| formula | space group | theory | remark | result |
|---|---|---|---|---|
| LaCo<sub>4</sub>Ge<sub>6</sub> | I-42m, tetragonal | r2SCAN | - | mean imaginary part of the interband dielectric function from 800 to 2500 nm 15 |
| Mg<sub>3</sub>Ag<sub>3</sub>Sn | P6<sub>3</sub>/m, hexagonal | r2SCAN | - | N_4d(E<sub>F</sub>) of Ag in states/(eV·Ag atom) 0.031; N_5s(E<sub>F</sub>) of Sn in states/(eV·Sn atom) 0.061; N_5p(E<sub>F</sub>) of Sn in states/(eV·Sn atom) 0.35 |
| LaPd2Ga2 | P4/nmm | r2SCAN | - | formation enthalpy -0.87 eV/atom |
| Y<sub>2</sub>Cu<sub>2</sub>Zn | Immm, orthorhombic | r2SCAN | - | resistivity–mean free path product along the worst axis 20.3 ×10⁻¹⁶ Ω m²; transport spin polarization 5 % |
| Au4Be3 | I4/mmm | r2SCAN | - | reflectance (λ = 450 nm) 59 %; reflectance (λ = 550 nm) 74 %; reflectance (λ = 633 nm) 75 %; reflectance (λ = 650 nm) 75 % |
| HfAsS | Immm, orthorhombic | r2SCAN | - | shortest As–As distance 2.40 angstrom; distance between the nearest hafnium and sulfur atoms 2.58 angstrom |
| SnGe<sub>2</sub>Se<sub>3</sub> | P3m1, trigonal | r2SCAN+rVV10 | - | in-plane (ab) electron effective mass 0.27 mₑ; electron effective mass along the c axis 0.20 mₑ |
| Hf<sub>4</sub>GaC<sub>2</sub> | Cmcm, orthorhombic | r2SCAN | - | resistivity–mean free path product along the worst axis 28.7 ×10⁻¹⁶ Ω m² |
| BaCr(PO<sub>4</sub>)<sub>2</sub> | P-3, trigonal | r2SCAN+U | - | number of 2p electrons per oxygen atom in filled states 5.0; normalized first moment of the occupied O 2p projected density of states about the VBM -3.03 eV |
| CuZn<sub>3</sub>Al<sub>12</sub> | P4/mmm, tetragonal | r2SCAN | - | energy width ΔE of the hyperbolic window 0.00 eV; mean imaginary part of the interband dielectric function from 800 to 2500 nm 34 |
| Zr<sub>3</sub>Cu<sub>4</sub>Al<sub>2</sub> | C2/m, monoclinic | r2SCAN | - | real permittivity ε′ at 633 nm -2.5; imaginary relative permittivity (2nk) at 633 nm 15 |
| AgAuZn<sub>5</sub> | Imma, orthorhombic | r2SCAN | - | imaginary part of the interband dielectric function at 3 eV 13; imaginary part of the interband dielectric function at 5 eV 3.6 |
| SrEr<sub>2</sub>Se<sub>4</sub> | Pnma, orthorhombic | r2SCAN+rVV10 | - | m<sub>e</sub>* 0.47 mₑ |
| Y<sub>6</sub>N<sub>5</sub> | C2/m, monoclinic | r2SCAN | - | N_4d(E<sub>F</sub>) of Y in states/(eV·Y atom) 0.31; N_2p(E<sub>F</sub>) of N in states/(eV·N atom) 0.031 |
| La<sub>3</sub>Ag<sub>2</sub>In | P4/mmm, tetragonal | r2SCAN | - | unscreened plasma frequency 3.54 eV; root-mean-square Fermi velocity 4.11 ×10⁵ m/s; electrical resistivity times electron MFP 18.3 ×10⁻¹⁶ Ω m²; ω<sub>p</sub>,min 3.44 eV; largest principal plasma frequency 3.59 eV; ρλ along the most favorable axis 17.9 ×10⁻¹⁶ Ω m² |
| NiGa<sub>2</sub>CrO<sub>6</sub> | C2/c, monoclinic | r2SCAN+U | - | Pugh's ratio B/G 2.44; longitudinal elastic wave velocity (v<sub>l</sub>) 7.14 km/s; transverse sound velocity 3.67 km/s; average speed of sound 4.11 km/s; Debye temperature (Θ<sub>D</sub>) 559 K; amorphous limit of the lattice thermal conductivity 1.7 W/(m·K) |
| Sr<sub>6</sub>MnN<sub>5</sub> | P6<sub>3</sub>/mcm, hexagonal | r2SCAN | - | maximum spin moment within an atomic sphere 1.72 Bohr magnetons |
| SnTeS<sub>4</sub> | C2/m, monoclinic | r2SCAN+rVV10 shifted to the HSE06 gap | - | principal refractive index at 589 nm (22° from a) 3.71; RI at 589 nm (32° from the c axis) 4.08; n<sub>b</sub>(589 nm) 5.15 |
| C<sub>7</sub>H<sub>14</sub>O<sub>2</sub>Cl<sub>2</sub> | P1, triclinic | r2SCAN+rVV10 shifted to the HSE06 gap | - | n<sub>∞</sub> 1.59; electronic contribution to the dielectric constant 2.54; refractive index at 589 nm 1.61; zero-frequency electronic birefringence Δn(0) 0.078; optical birefringence at 589 nm 0.083; Abbe number V<sub>d</sub> 65 |
| tellurium disulfide | C2, monoclinic | r2SCAN+rVV10 | - | DOS effective mass m<sub>d</sub>* of the conduction band 1.4 mₑ; effective density of states in the conduction band at 300 K 4.2e+19 cm^-3; energy separation to the next conduction band 0.26 eV; hole effective mass 0.48 mₑ; hole density-of-states effective mass 2.0 mₑ; N<sub>V</sub> (300 K) 6.9e+19 cm^-3 |
| NiPt<sub>4</sub>Cu | P4/mmm, tetragonal | r2SCAN | - | log-log slope of magnetic moment versus volume 0.45; bulk modulus B 239 GPa |
| Ti<sub>3</sub>GaC<sub>2</sub> | P6<sub>3</sub>/mmc, hexagonal | r2SCAN | metallic, and in good metals electrons carry most of the heat | κ<sub>e</sub> (Wiedemann–Franz, 300 K) 38 W/(m·K); Pugh's ratio B/G 1.27; longitudinal elastic wave velocity (v<sub>l</sub>) 8.20 km/s; transverse sound velocity 5.09 km/s; average speed of sound 5.61 km/s; Debye temperature (Θ<sub>D</sub>) 720 K; amorphous limit of the lattice thermal conductivity 1.9 W/(m·K) |
| sodium yttrium orthosilicate | Pnma, orthorhombic | r2SCAN | - | compression modulus 104 GPa |
| MgZr<sub>3</sub>Rh<sub>2</sub> | P4mm, tetragonal | r2SCAN | - | mean imaginary part of the interband dielectric function from 800 to 2500 nm 47 |